DFT results

Task: estimate the GGA-PBEsol result for wurtzite GaN with Sc on 4.17% of the cation sites (stress-free, one quasi-random Ga46Sc2N48 cell, uniform polarization reversal through the layered hexagonal structure) (remark: the same calculation in r2SCAN+rVV10 missed its lab check; real films switch at far lower fields).
Answer: intrinsic coercive field from the path's steepest slope (forward) 37.0 MV/cm and intrinsic coercive field from the path's steepest slope (backward) 37.2 MV/cm

Task: estimate the r2SCAN+rVV10 result for wurtzite GaN co-doped with Mg (33.3% of cation sites) and Ta (16.7% of cation sites) (stress-free, one quasi-random Ga24Mg16Ta8N48 cell, uniform polarization reversal through the layered hexagonal structure) (remark: this method missed its lab check; real films switch at far lower fields).
Answer: intrinsic coercive field from the path's steepest slope (forward) 11.9 MV/cm and intrinsic coercive field from the path's steepest slope (backward) 14.4 MV/cm

Q: What does GGA-PBEsol give for polar orthorhombic (Pca21) HfO2 with Y on 6.25% of the cation sites and compensating vacancies on 1.56% of the O sites (stress-free, one quasi-random Hf30Y2O63 cell, uniform polarization reversal with oxygen crossing the cation planes, through Pbcm) (remark: the same calculation in r2SCAN+rVV10 missed its lab check; real films switch at far lower fields)?
A: The intrinsic coercive field from the path's steepest slope (forward) is 19.0 MV/cm and the intrinsic coercive field from the path's steepest slope (backward) is 18.4 MV/cm.

Q: What does r2SCAN+rVV10 give for Pca2₁ Hf₀.₅Zr₀.₅O₂ with 6.25% Ga on cation sites, compensated by vacancies on 1.56% of O sites ((001) film at +1% biaxial strain, one quasi-random Hf15Zr15Ga2O63 cell, uniform polarization reversal with the polar and spacer layers swapping roles) (remark: this method missed its lab check; real films switch at far lower fields)?
A: The intrinsic coercive field from the path's steepest slope (forward) is 23.0 MV/cm and the intrinsic coercive field from the path's steepest slope (backward) is 16.0 MV/cm.

Q: What does r²SCAN give for Y-doped wurtzite Al₀.₆₇Sc₀.₃₃N with Y on 8.33% of cation sites ((0001) film at -1% biaxial strain, one quasi-random Al28Sc16Y4N48 cell, uniform polarization reversal through the layered hexagonal structure) (remark: the same calculation in r2SCAN+rVV10 missed its lab check; real films switch at far lower fields)?
A: The intrinsic coercive field from the path's steepest slope (forward) is 26.1 MV/cm and the intrinsic coercive field from the path's steepest slope (backward) is 26.4 MV/cm.

Q: What does LDA give for polar orthorhombic (Pca21) HfO₂ with Al on 12.5% of the cation sites and Ta on 12.5% of the cation sites (stress-free, one quasi-random Hf24Al4Ta4O64 cell, uniform polarization reversal with the polar and spacer layers swapping roles) (remark: the same calculation in r2SCAN+rVV10 missed its lab check; real films switch at far lower fields)?
A: The intrinsic coercive field from the path's steepest slope (forward) is 9.2 MV/cm and the intrinsic coercive field from the path's steepest slope (backward) is 9.3 MV/cm.

Task: estimate the LDA result for polar orthorhombic (Pca21) ZrO2 with Sc on 12.5% of the cation sites and F on 6.25% of the anion sites (stress-free, one quasi-random Zr28Sc4O60F4 cell, uniform polarization reversal with oxygen crossing the cation planes, through Pbcm) (remark: the same calculation in r2SCAN+rVV10 missed its lab check; real films switch at far lower fields).
Answer: intrinsic coercive field from the path's steepest slope (forward) 13.7 MV/cm and intrinsic coercive field from the path's steepest slope (backward) 13.7 MV/cm

Q: What does r²SCAN give for Pca2₁ HfO₂ with 3.12% Sr on cation sites, compensated by vacancies on 1.56% of O sites ((001) film at -3% biaxial strain, one quasi-random Hf31SrO63 cell, uniform polarization reversal through the tetragonal structure) (remark: the same calculation in r2SCAN+rVV10 missed its lab check; real films switch at far lower fields)?
A: The intrinsic coercive field from the path's steepest slope (forward) is 21.8 MV/cm and the intrinsic coercive field from the path's steepest slope (backward) is 12.3 MV/cm.

Q: What does r2SCAN+rVV10 give for polar orthorhombic (Pca21) HfO₂ with Sc on 3.12% of the cation sites and Nb on 3.12% of the cation sites (stress-free, one quasi-random Hf30ScNbO64 cell, uniform polarization reversal with the polar and spacer layers swapping roles) (remark: this method missed its lab check; another path to the same state is lower; real films switch at far lower fields)?
A: The intrinsic coercive field from the path's steepest slope (forward) is 16.2 MV/cm and the intrinsic coercive field from the path's steepest slope (backward) is 16.2 MV/cm.

Task: estimate the r2SCAN+rVV10 result for ZrO₂:Ti (Pca2₁, Ti on 6.25% of cation sites) ((111) film at -1% biaxial strain, one quasi-random Zr30Ti2O64 cell, uniform polarization reversal through the tetragonal structure) (remark: this method missed its lab check; real films switch at far lower fields).
Answer: intrinsic coercive field from the path's steepest slope (forward) 9.4 MV/cm and intrinsic coercive field from the path's steepest slope (backward) 9.0 MV/cm

Task: estimate the r2SCAN+rVV10 result for Pca2₁ ZrO₂ with 12.5% Ga on cation sites, compensated by vacancies on 3.12% of O sites (stress-free, one quasi-random Zr28Ga4O62 cell, uniform polarization reversal with oxygen crossing the cation planes, through Pbcm) (remark: this method missed its lab check; the polar phase is strongly distorted; includes an atom's hop to another site; real films switch at far lower fields).
Answer: intrinsic coercive field from the path's steepest slope (forward) 16.0 MV/cm and intrinsic coercive field from the path's steepest slope (backward) 12.9 MV/cm

Q: What does r²SCAN give for HfO₂:C (Pca2₁, C on 3.12% of cation sites) (stress-free, one quasi-random Hf31CO64 cell, uniform polarization reversal with the polar and spacer layers swapping roles) (remark: the same calculation in r2SCAN+rVV10 missed its lab check; real films switch at far lower fields)?
A: The intrinsic coercive field from the path's steepest slope (forward) is 13.3 MV/cm and the intrinsic coercive field from the path's steepest slope (backward) is 7.9 MV/cm.